Simulation summary

| Crystal | Case | Functional | Result |
|---|---|---|---|
| gaseous Ga(OEt)2 | name: diethoxogallium | ωB97M-V//ωB97X-D3(BJ) | Ga 4s share of the extra electron's orbital in the relaxed anion 43 %; O 2p share of the extra electron's orbital in the relaxed anion 23 %; Ga 4p share of the extra electron's orbital in the relaxed anion 23 %; root-mean-square radius of the extra electron's orbital in the relaxed anion 1.9 Å |
| gaseous GaMe(OSiH3) | name: methyl(siloxo)gallium | ωB97M-V//ωB97X-D3(BJ) | Ga 4s share of the extra electron's orbital in the relaxed anion 32 %; Ga 4p share of the extra electron's orbital in the relaxed anion 27 %; C 2p share of the extra electron's orbital in the relaxed anion 19 %; O 2p share of the extra electron's orbital in the relaxed anion 6 %; share of the extra electron's orbital in the relaxed anion that lies outside the free atoms' occupied shells 6 %; root-mean-square radius of the extra electron's orbital in the relaxed anion 2.1 Å |
| gaseous GaCl(OMe) | name: chloro(methoxo)gallium | ωB97M-V//ωB97X-D3(BJ) | Ga 4s share of the extra electron's orbital in the relaxed anion 45 %; Ga 4p share of the extra electron's orbital in the relaxed anion 19 %; Cl 3p share of the extra electron's orbital in the relaxed anion 19 %; O 2p share of the extra electron's orbital in the relaxed anion 8 %; root-mean-square radius of the extra electron's orbital in the relaxed anion 2.0 Å |
| gaseous GaCl(NH2) | name: amidochlorogallium | ωB97M-V//ωB97X-D3(BJ) | Ga 4s share of the extra electron's orbital in the relaxed anion 46 %; Ga 4p share of the extra electron's orbital in the relaxed anion 20 %; Cl 3p share of the extra electron's orbital in the relaxed anion 16 %; N 2p share of the extra electron's orbital in the relaxed anion 8 %; share of the extra electron's orbital in the relaxed anion that lies outside the free atoms' occupied shells 5 %; root-mean-square radius of the extra electron's orbital in the relaxed anion 2.0 Å |
| gaseous GaCl2(OMe) | name: dichloro(methoxo)gallium | ωB97M-V//ωB97X-D3(BJ) | Ga 4s share of the extra electron's orbital in the relaxed anion 34 %; Ga 4p share of the extra electron's orbital in the relaxed anion 27 %; Cl 3p share of the extra electron's orbital in the relaxed anion 23 %; O 2p share of the extra electron's orbital in the relaxed anion 4 %; share of the extra electron's orbital in the relaxed anion that lies outside the free atoms' occupied shells 7 %; root-mean-square radius of the extra electron's orbital in the relaxed anion 2.0 Å |
| gaseous GaCl2(NEt2) | name: dichloro(diethylamido)gallium | ωB97M-V//ωB97X-D3(BJ) | Ga 4s share of the extra electron's orbital in the relaxed anion 32 %; Ga 4p share of the extra electron's orbital in the relaxed anion 24 %; Cl 3p share of the extra electron's orbital in the relaxed anion 19 %; N 2p share of the extra electron's orbital in the relaxed anion 13 %; share of the extra electron's orbital in the relaxed anion that lies outside the free atoms' occupied shells 6 %; root-mean-square radius of the extra electron's orbital in the relaxed anion 2.1 Å |
| gaseous GaCl3(NHMe2) | name: trichloro(dimethylamine)gallium | ωB97M-V//ωB97X-D3(BJ) | Ga 4s share of the extra electron's orbital in the relaxed anion 40 %; Cl 3p share of the extra electron's orbital in the relaxed anion 36 %; Ga 4p share of the extra electron's orbital in the relaxed anion 15 %; share of the extra electron's orbital in the relaxed anion that lies outside the free atoms' occupied shells 5 %; root-mean-square radius of the extra electron's orbital in the relaxed anion 2.2 Å |
| gaseous Ga(OEt)3 | name: triethoxogallium | ωB97M-V//ωB97X-D3(BJ) | Ga 4s share of the extra electron's orbital in the relaxed anion 32 %; Ga 4p share of the extra electron's orbital in the relaxed anion 30 %; O 2p share of the extra electron's orbital in the relaxed anion 24 %; share of the extra electron's orbital in the relaxed anion that lies outside the free atoms' occupied shells 7 %; root-mean-square radius of the extra electron's orbital in the relaxed anion 1.9 Å |
| gaseous GaMe(O2CH) | name: (formato)(methyl)gallium | ωB97M-V//ωB97X-D3(BJ) | Ga 4s share of the extra electron's orbital in the relaxed anion 33 %; Ga 4p share of the extra electron's orbital in the relaxed anion 31 %; C 2p share of the extra electron's orbital in the relaxed anion 22 %; share of the extra electron's orbital in the relaxed anion that lies outside the free atoms' occupied shells 4 %; root-mean-square radius of the extra electron's orbital in the relaxed anion 2.0 Å |
| gaseous GaMe(NCO) | name: (isocyanato)(methyl)gallium | ωB97M-V//ωB97X-D3(BJ) | Ga 4s share of the extra electron's orbital in the relaxed anion 33 %; Ga 4p share of the extra electron's orbital in the relaxed anion 28 %; C 2p share of the extra electron's orbital in the relaxed anion 22 %; share of the extra electron's orbital in the relaxed anion that lies outside the free atoms' occupied shells 6 %; root-mean-square radius of the extra electron's orbital in the relaxed anion 2.1 Å |